Computed values

Compound & System & Method & Remark & Attractive interaction energy with a neighbouring Ir vacancy (negative if repulsive) [eV] \\
\hline
Ir-site In in amorphous Ir₄₅Ta₅₅ & mean over sites & RPBE on r2SCAN geometries & not checked against measurements; a learned potential made the glass; only 2 sites gave a value; sites were chosen for an easy hop of the host's atom & -0.01 \\
Ir-site Ti in amorphous Ir₄₅Ta₅₅ & mean over sites & PBEsol on r2SCAN geometries & not checked against measurements; a learned potential made the glass; only 1 site gave a value; sites were chosen for an easy hop of the host's atom & -0.25 \\